Formula & Space group & System & Theory & Remark & Result & observed \\
\hline
AgAu$_{3}$Cu$_{2}$Sn$_{2}$ & Pm, no. 6 & under biaxial strain of -1.5% in the (001) plane & PET-MAD-S 1.6 (machine-learned potential) & - & energy relative to the unstrained cell 2.505 meV/atom; mean in-plane stress, positive in tension -1.508 GPa & - \\
CrTiWN$_{3}$ & P3m1, no. 156 & - & DFT-r2SCAN & doubtful: it includes the strain energy of another functional's geometry & formation energy -0.68 eV per atom & - \\
ScNbInC & P6$_{3}$mc, no. 186 & - & WC & doubtful: it includes the strain energy of another functional's geometry & formation energy -0.62 eV per atom & - \\
LuNiP & P6$_{3}$/mmc, no. 194 & - & DFT-PBE & - & lattice constant a 3.860 Å; lattice constant c 14.91 Å & - \\
PbPd$_{3}$Te$_{4}$ & Pmmm, no. 47 & - & DFT (LDA) & - & density 7.493 g/cm³; mean distance to the nearest neighbour 2.641 Å; lattice constant a 3.923 Å; lattice constant b 3.988 Å; lattice constant c 14.69 Å; mean distance from the Te site to its first shell of neighbours 2.583 Å & - \\
SnGeO2 & - & sheet & DFT-PBEsol & - & ionization potential 5.47 eV & - \\
FePtPdNi & Pmmm, no. 47 & under biaxial strain of +1% in the (001) plane & MACE-MPA-0 (machine-learned potential) & - & energy relative to the unstrained cell 1.925 meV/atom; mean in-plane stress, positive in tension 2.182 GPa & - \\
paraelectric LiNbO$_{3}$ & - & - & WC & doubtful: it includes the strain energy of another functional's geometry & formation energy -2.62 eV per atom & LiNbO3 (R3c): formation enthalpy -1338 kJ/mol, or -2.774 eV/atom \\